First-principles data

## YSc2HfN4 (P2/m)
r2SCAN results
nearest-neighbour Sc–N distance: 2.25 angstrom
nearest-neighbour Hf–N distance: 2.26 angstrom
nearest-neighbour Y–N distance: 2.35 angstrom

## VTiCrO₆ (P4₂nm)
r²SCAN+U results
nearest-neighbour V–O distance: 1.82 angstrom
nearest-neighbour Ti–O distance: 1.89 angstrom
nearest-neighbour Cr–O distance: 1.95 angstrom

## Ti₄Ge₂CO (P3̄m1)
r2SCAN results
nearest-neighbour Ti–C distance: 2.10 angstrom
nearest-neighbour Ti–O distance: 2.16 angstrom
nearest-neighbour Ti–Ge distance: 2.68 angstrom

## Sn₂Na₆Se₇ (C2/c)
r²SCAN+rVV10 results
nearest-neighbour Sn–Se distance: 2.50 angstrom
nearest-neighbour Na–Se distance: 2.86 angstrom

## Sn₄Sb₂P (R3̄m)
r²SCAN+rVV10 results
nearest-neighbour Sn–P distance: 2.83 angstrom
nearest-neighbour Sn–Sb distance: 2.91 angstrom

## SnNiNb (F4̄3m)
r2SCAN results
nearest-neighbour Nb–Ni distance: 2.59 angstrom
nearest-neighbour Ni–Sn distance: 2.59 angstrom

## BaNi2Al5 (Immm)
r2SCAN results
nearest-neighbour Ni–Al distance: 2.29 angstrom
nearest-neighbour Ba–Ni distance: 3.46 angstrom

## NaK₂I₃ (Immm)
r²SCAN+rVV10 results
nearest-neighbour Na–I distance: 3.25 angstrom
nearest-neighbour K–I distance: 3.44 angstrom

## TaK₂F₇ (Pnma)
r2SCAN results
nearest-neighbour Ta–F distance: 1.95 angstrom
nearest-neighbour K–F distance: 2.69 angstrom

## Rh₃Ce₇ (P6₃mc)
r2SCAN results
nearest-neighbour Ce–Rh distance: 2.81 angstrom

## In₂Rh₃Ti₂ (R3̄m)
r2SCAN results
nearest-neighbour Ti–Rh distance: 2.53 angstrom
nearest-neighbour Rh–In distance: 2.78 angstrom

## InSbO₃ (R3̄)
r²SCAN+rVV10 results
nearest-neighbour Sb–O distance: 1.98 angstrom
nearest-neighbour In–O distance: 2.16 angstrom

## Zr4Ir12B15 (P-1)
r2SCAN results
d_NN(B–B): 1.76 angstrom
nearest-neighbour Ir–B distance: 2.13 angstrom
nearest-neighbour Zr–B distance: 2.54 angstrom

## W₅VTa₆ (Immm)
r2SCAN results
nearest-neighbour Ta–W distance: 2.77 angstrom
nearest-neighbour Ta–V distance: 2.79 angstrom

## Mn₂ZrSi₂ (I4/mmm)
r2SCAN results
d_NN(Si–Si): 2.33 angstrom
nearest-neighbour Mn–Si distance: 2.36 angstrom
nearest-neighbour Zr–Si distance: 2.88 angstrom

## WY₂Ba₃O₉ (Immm)
r2SCAN results
nearest-neighbour W–O distance: 1.93 angstrom
nearest-neighbour Y–O distance: 2.11 angstrom
nearest-neighbour Ba–O distance: 2.86 angstrom